Calculated properties

## Li5RuO4 (space group C2/m, monoclinic)
LDA results
largest local magnetic moment (spin contribution): 2.044 μ_B

## Mg5CoNi2O8 (space group P4/mmm, tetragonal)
HSE06 results
remark: not the ground state
largest local magnetic moment (spin contribution): 2.728 μ_B

## PuH3 (space group P63/mmc)
HSE06 results
largest local magnetic moment (spin contribution): 4.059 μ_B

## Pu2SOF2 (space group P-4m2, tetragonal)
r²SCAN results
largest local magnetic moment (spin contribution): 5.037 μ_B

## U3O8 (space group Cmcm)
PBEsol+U+SOC results
largest local magnetic moment (spin contribution): 0.777 μ_B
largest absolute orbital contribution to an atom's magnetic moment: 1.357 μ_B

## BaMoPO6 (space group P312)
r²SCAN results
largest local magnetic moment (spin contribution): 0.836 μ_B

## C4H12Br4FeP (space group F-43m, cubic), (001) biaxial strain, ε = +1%
TASK results
largest local magnetic moment (spin contribution): 3.991 μ_B

## WNi7 (space group Fm-3m, cubic)
PBEsol results
remark: doubtful
largest local magnetic moment (spin contribution): 0.010 μ_B
spin polarization near the Fermi level: -18.84 %
G_Hill: 106.8 GPa
Hill-averaged Young's modulus: 279.6 GPa
c11: 332.1 GPa
c12: 200.7 GPa

## Eu2H3Cl (space group P-3m1, trigonal), (0001) biaxial strain, ε = +0.8%
LDA+U results
largest local magnetic moment (spin contribution): 6.738 μ_B

## zircon-type GdVO4, (100) biaxial strain, ε = +1.5%
r²SCAN results
largest local magnetic moment (spin contribution): 6.752 μ_B
strain energy: 5.567 meV per atom
average in-plane stress (σ_xx + σ_yy)/2 (tensile > 0): 4.510 GPa

## LiNbCoAl (space group P42/mmc)
HSE06 results
largest local magnetic moment (spin contribution): 1.611 μ_B

## Ba2CoZnO2S2 (space group P3m1, trigonal), (0001) biaxial strain, ε = +2.4%
HSEsol results
largest local magnetic moment (spin contribution): 2.593 μ_B